First-principles data

Within PBE0-D3(BJ)//ωB97X-D3(BJ), the gas-phase addition MoOCl4 + NH3 → Mo(NH2)(OH)Cl4 (remark: not checked against measurements) is found to have a ΔH of reaction at 298 K of 66.7 kJ mol⁻¹.
H_i in wurtzite AlN (charge -1, C3v symmetry, local vibrational mode: the highest of 2, 2-fold degenerate) was studied in HSE06 at r2SCAN's lattice, where its wave number within the harmonic approximation equals 1689 1/cm.
the gas-phase dissociative electron attachment e⁻ + SnF3Cl → SnF2Cl + F⁻ was studied in B2GP-PLYP-D3(BJ)//ωB97X-D3(BJ) (remark: not checked against measurements), where its thermochemical threshold at 0 K equals 1.17 eV.
A C atom (bonded to 3 H and C; one of 4 alike) of intact adsorbed Zr(NEtMe)4 on clean MgO(100) (surface coverage 0.71 nm⁻²) was studied in r2SCAN+rVV10, where its carbon–hydrogen bond length equals 1.09 angstrom, its length of the C–C bond equals 1.53 angstrom and its z coordinate relative to the highest non-hydrogen atom of the slab without adsorbate equals 3.2 angstrom.
An In atom (neighbours O at 2.07, 2.10, 2.30, 2.34 and 2.61 Å; nearest metal Ga at 3.04 Å; 2.12 Å from the defect) with the most spin in its sphere at an O vacancy holding two H (charge +1; as H2; the missing O was bonded to 2 In and 1 Ga; nearest metals In at 2.1 Å, Ga at 2.3 Å, In at 3.0 Å, Ga at 3.7 Å and Ga at 3.8 Å) in amorphous InGaZnO4 (a-InGaZnO4) was studied in DFT-r2SCAN (remark: a learned potential made the glass; it may ionize in a larger cell; this form is never the stable one in HSE06), where its site-projected s spin magnetisation (PAW sphere) equals 0.184 electrons, its on-site p spin magnetisation within the PAW radius equals 0.079 electrons and its d contribution to the atomic spin moment inside the PAW sphere equals -0.004 electrons.
Within DFT-PBEsol, the band of the Ge-H stretch of GeH bonded to three Ge (one mode per cell) at the reacting site before the step GeH4(g) → GeH3* + H* (at two bonded surface atoms (bare Ge and bare Ge)) on H/Ge(110) (H-capped everywhere but the reacting site) (in-plane cell area of 1.4 nm²) is found to have a mean bond distance of the stretching bonds of 1.558 angstrom.
the reaction CH2OH* → HCHO* + H* on Al-terminated γ-TiAl(110) was studied in rev-vdW-DF2 (remark: not checked against measurements), where its Δ_rE for separately adsorbed species equals -1.47 eV.
Within DFT-HSE06, Ag_i in α-quartz SiO2 (space group P3221) (total spin moment of 1 μB in the 0 charge state and 0 μB in the -1 charge state, with a metastable structure in the 0 charge state) (remark: one charge is never the lowest (negative U); such values missed their lab check) is found to have a FWHM at 0 K of the luminescence from electron capture by a centre of charge 0 of 0.63 eV and an emission FWHM at 0 K for hole capture in charge state -1 of 0.60 eV.
Within PBE0-D3(BJ)//ωB97X-D3(BJ), the reaction CH3Cl(g) + e⁻ → CH3(g) + Cl⁻(g) (remark: not checked against measurements) is found to have a thermochemical threshold at 0 K of 0.02 eV.
An I atom (bonded to H, and to 2 Ru of the surface) of intact adsorbed HI on clean RuAl(110) (surface coverage 1.00 nm⁻²) was studied in PBEsol ΔSCF on r2SCAN+rVV10 geometries (remark: not checked against measurements; at best metastable, as a reacted form is lower), where its ΔBE(I 3d5/2) vs. I bonded to H in HI(g) (adsorbate-free surface work function Φ added) equals -1.80 eV.
The B_Ga-F_N complex in wurtzite GaN (ground-state configuration in each charge state) was studied in DFT-HSE06 (remark: not checked against measurements), where its lowest principal value of the elastic dipole tensor for q = +2, E_F = E_VBM (positive = expansive) equals -13.1 eV, its middle eigenvalue of the elastic dipole tensor, charge state +2, E_F at the valence band maximum (positive for lattice expansion) equals -7.1 eV and its highest elastic dipole principal value for the defect with charge +2, Fermi level at the top of the valence band (expansion positive) equals 5.5 eV.
Within ωB97M-V//PBE0-D3(BJ), the gas-phase reaction [CaI2]2 → 2 CaI2 (remark: not checked against measurements) is found to have a ΔH_298K of dissociation of 193.3 kJ mol⁻¹, a Gibbs free energy of reaction at 298 K and 1 bar of 146 kJ mol⁻¹, a Gibbs free energy of reaction at 500 K and 1 bar of 113 kJ mol⁻¹ and a Gibbs free energy of reaction at 700 K and 1 bar of 80 kJ mol⁻¹.
Within ωB97M-V/SMD//B3LYP-D4, F⁻ attack on a Si(OH)3-OSiH3 cluster representing SiO2 with Si–O bond rupture in aqueous medium (6 added explicit waters, c(etchant) = 1 mol/L, along the associative path) (remark: this method missed its lab check) is found to have a ΔG‡ at 25 °C (maximum rise in G from the reactants or any prior minimum) of 56.9 kJ mol⁻¹, a base-10 logarithm of the per-bond Eyring rate in s⁻¹ at 25 °C and an etchant concentration of 1 mol L⁻¹ of 2.8 and an Eyring log(k_2/M⁻¹ s⁻¹) per bond at 25 °C and infinite dilution of 2.8.
Within LAK + Boltzmann transport with a constant mean free path, C15 LaOs2 (space group Fd-3m) (r2SCAN structure) (remark: the same calculation in r2SCAN missed its lab check) is found to have a single-band carrier concentration at 295 K from the absolute value of the mean R_H of 2.62 ×10²² cm⁻³ and a Hall mobility at 295 K divided by the mean free path in nm of 2.24 cm²/Vs.
Within B2GP-PLYP-D3(BJ)//ωB97X-D3(BJ), gaseous Ru(EtCp) (name: (ethylcyclopentadienyl)ruthenium) (remark: not checked against measurements; a ground state's spin is unsure) is found to have an AEA of 0.50 eV and an anion VDE of 0.49 eV.
Within ωB97M-V/SMD//B3LYP-D4, the first intermediate in the aqueous cleavage of the Si-O bond of SiF3-OB(OH)3⁻ (a cluster model of borosilicate glass) by HF (3 further explicit waters, etchant at 1 mol/L, associative path; at this point: adduct) is found to have a WBI of the Si–O bond to the leaving group of 0.74, a q_IAO(central Si) of 2.04 e and a net atomic charge of the leaving O from IAO population analysis of -0.91 e.
Within harmonic transition-state theory on r2SCAN+rVV10//rev-vdW-DF2, the reaction MoO(OH)I2* → MoO2I2* + H* on Mo(111) (remark: the same calculation in rev-vdW-DF2 missed its lab check on barriers; the barrier may be far too high, as the path may not begin at the reactant's lowest pose) is found to have a log10 of the rate constant of the forward reaction in s⁻¹ at 200 °C of -7.1, a log10 of the rate constant of the forward reaction in s⁻¹ at 300 °C of -3.6 and a log10 of the rate constant of the forward reaction in s⁻¹ at 400 °C of -1.2.
The reaction O-H* + Ru(tmm)(CO)3 → O-Ru(CO)3(tmm·H)* (Ru(tmm)(CO)3 = tricarbonyl(trimethylenemethane)ruthenium) at a full inhibitor layer of butanethiol (bound by BuSH + OH* → C4H9S* + H2O; 3.1 per nm²), less one molecule per cell, on amorphous Ta2O5 with 4.7 OH per nm² (1.27 nm² cell, gas at 10 Pa) was studied in transition-state theory on r2SCAN+rVV10 (remark: not checked against measurements; an unconfirmed saddle; one patch of a glass that a learned potential made; the product can fall back, so it assumes a further step that takes 1 s; the slab has a lower form; with estimated vibrations), where its log10 of the net rate per site in s⁻¹ at 150 °C, for this reaction in the absence of competing ones equals -4.1, its log10 of the net rate per site in s⁻¹ at 250 °C, for this reaction in the absence of competing ones equals -6.1 and its log10 of the net rate per site in s⁻¹ at 350 °C, for this reaction in the absence of competing ones equals -7.4.
Within PBE0-D3(BJ)//ωB97X-D3(BJ), the gas-phase dissociative ionization e⁻ + SiMeCl3 → SiMeCl2 + Cl⁺ + 2 e⁻ (remark: not checked against measurements) is found to have a thermochemical threshold at 0 K of 17.66 eV.
gaseous Mo(NtBu)H2 (name: (tert-butylimido)dihydridomolybdenum) was studied in ωB97M-V without VV10//ωB97X-D3(BJ) (remark: not checked against measurements), where its isotropic static electronic polarizability equals 16.4 Å^3.
wz-GaN:Zn,Ti with 4.17% Zn and 4.17% Ti as percentages of all cation sites (fully relaxed, one Ga44Zn2Ti2N48 SQS, uniform switching through the layered hexagonal (P6_3/mmc) structure) was studied in HSE06 on r2SCAN+rVV10 geometries, where its calculated band gap (at the transition state) equals 2.8 eV.
Within r2SCAN+rVV10, polar orthorhombic (Pca21) ZrO2 with Ga on 3.12% of the cation sites and Ta on 3.12% of the cation sites (stress-free, one quasi-random Zr30GaTaO64 cell) is found to have a direction-averaged clamped-strain static permittivity of 25.6, a static relative permittivity ε_r along the long axis a at constant strain of 21.4, a constant-strain static dielectric constant, b-axis component of 27.6 and an ε_c at fixed strain (static, polar axis) of 27.8.
Ag at the coincidence interface of Cu(111) with N-terminated wurtzite AlN(000-1) (one solute atom per 0.72 nm², matched at 13:9 surface cells, rotated by 13.9°, AlN strained by -2.2% and -2.2%) was studied in DFT-r2SCAN (remark: not checked against measurements; an idealized interface, with no sites tried inside the AlN; the fracture surfaces are metastable; the conductor would break within itself first), where its fracture-surface segregation energy of a solute in Cu, from a bulk substitutional site to the Cu fracture surface, negative if bound equals -0.92 eV.
Randomly distributed substitutional Ir on Al sites in IrAl (space group Pm-3m) (12% of Al sites, equivalent to 6.1 per 100 total lattice sites, no thermal vibrations, isotropic average) was studied in PBEsol + Kubo-Greenwood (remark: not checked against measurements; spin-orbit coupling, which is left out, would probably raise it; a cell changed shape, which a film might not allow), where its residual resistivity ρ_0 equals 199 μΩ·cm and its specific residual resistivity of the defects ρ_0/c equals 32 μΩ cm per % of sites.
Within PW6B95-D3(BJ)//ωB97X-D3(BJ), the product complex of the gas-phase protolysis Ni(CH2CHCH2)Cp + CH3OH → Ni(CH2CHCH2)(CH3O) + CpH (spin multiplicity 1) (remark: not checked against measurements) is found to have a 298 K enthalpy referenced to the isolated reactants of 67.6 kJ mol⁻¹.
(2,4-dimethylpentadienyl)(ethylcyclopentadienyl)ruthenium adsorbed on W(110), with half a layer of O in threefold hollows (2×1) (coverage 0.88 × 10¹⁴ cm⁻², molecular state) was studied in r2SCAN+rVV10, where its adsorption-induced deformation energy of the surface equals 0.03 eV, its adsorbate contribution to the deformation energy equals 0.14 eV, its interaction energy of the deformed adsorbate and surface equals -1.30 eV and its nonlocal vdW term of the adsorption energy equals -0.88 eV.
The reaction PH3(g) → PH2* + H* (dissociative adsorption; PH2 goes to the Si atom and H to the C atom) at an atom of a step's edge and the lower terrace's nearest (bare Si and bare C) on otherwise H-covered 4H-SiC(000-1) with bilayer steps (2.62 nm² cell) was studied in r2SCAN+rVV10 (remark: not checked against measurements), where its adsorption energy before reaction (negative if bound) equals -1.30 eV and its reaction energy relative to the separated reactants equals -3.62 eV.
α-MoSi2 (space group I4/mmm) was studied in PBEsol + Boltzmann transport with electron-phonon scattering (remark: the same calculation in r2SCAN missed its lab check), where its a-axis phonon-limited resistivity at 295 K equals 17.6 μΩ·cm, its phonon-limited electrical resistivity along c at 295 K equals 12.2 μΩ·cm, its phonon-limited electrical resistivity at 295 K from the direction-averaged conductivity equals 15.3 μΩ·cm and its EMFP at 295 K (ρλ product / phonon-limited resistivity) equals 33.4 nm.
Zr on Hf's site in monoclinic HfO2 (space group P21/c) (charge -1, spin 1/2, about C1 symmetry, nucleus: Hf with 7 O at 2.04 to 2.26 Å, 3.41 Å from the atom with the most spin) was studied in DD-PBE0 on HSE06 geometries (remark: hardly checked against measurements for such a metal; the orbital term is left out, and may be large; the isotropic part lacks core polarization), where its isotropic component of the ¹⁷⁷Hf hyperfine tensor equals 7.08 MHz and its b(¹⁷⁷Hf) in A∥ = a + 2b equals 0.20 MHz.
Within optB88-vdW//r2SCAN+rVV10, the reaction O-H* + MoO2Br2 → O-MoO2Br* + HBr on hydroxylated monoclinic ZrO2(-111), with 4.5 bridging OH per nm² (1.33 nm² cell) (remark: not checked against measurements) is found to have a reaction energy before product desorption, relative to the separated reactants of -2.06 eV, a ΔE_rxn (separated reactants → separated products) of -1.66 eV and an energy of desorption of the volatile product of 0.40 eV.
Within DFT-r2SCAN, substitutional N on the O site in amorphous Ga-Zn-O (Ga:Zn = 1:5) (mean of the values at the individual sites) (remark: a learned potential made the glass; not checked against measurements, and a related check on crystals missed; a single hole may be bound too weakly) is found to have a trap depth E_c − E_t (+/0) of 1.14 eV, a trap depth E_c − E_t (0/−) of 0.55 eV, a trap level E_t − E_v (+/0) of 0.19 eV and a trap level E_t − E_v (0/−) of 0.78 eV.
Ir thermal ALD on Ir(111) with IrCl(CO)3 as the precursor and H2O2 as the co-reactant (doses: 10 Pa for 2 s then 100 Pa for 10 s, with 5 s purges) was studied in a mean-field microkinetic model on RPBE//rev-vdW-DF2 (worse than guessing on published processes) (remark: this model missed its lab check; the model has no sink for the precursor's carbon, so any that stays limits growth; no growth of Ir; that may be false, as this functional puts deposition too far uphill), where its net Ir deposition per ALD cycle at 100 °C equals 0.00 atoms/nm².